HSE06 run on Ti₂V₃C₄ in C2/m, #12 finished: D(E) averaged from about 0.2 eV below to about 0.2 eV above E_F = 0.314 states/eV per atom
r²SCAN run on Hf₂Zr₂Al₂C₅ in Cm, #8 finished: cell parameter a = 5.847 angstrom, length of lattice vector b = 3.375 angstrom, c = 15.01 angstrom
HSE06 run on (100)-oriented SrO₃ surface in Aea2, #41, 14.7 Å thin film finished: average nearest-neighbour interatomic distance = 1.695 angstrom, film thickness t from the outermost nuclear positions = 13.42 angstrom, shortest interatomic distance d_min = 1.419 angstrom
HSE06 run on (110)-oriented W₅RuIr₄ surface in P4/mmm, #123, 7.8 Å thin film finished: D(E) averaged from about 0.2 eV below to about 0.2 eV above E_F = 0.685 states/eV per atom